Simulation summary

In₄NAs₃ in Pmm2 by HSEsol => density of states within about 0.4 eV of the Fermi level 0.028 states/eV per atom